c-Si, substitutional tin next to carbon in an interstitial position, charge -1, spin 1/2, about Cs symmetry, nucleus: Si with 4 Si at 2.35 to 2.36 Å, 4.17 Å from the atom with the most spin; HSE (remark: probably depends on the cell's size; the isotropic part lacks core polarization); ²⁹Si a_iso -21.7 MHz; b(²⁹Si) (A∥ = a + 2b) -0.23 MHz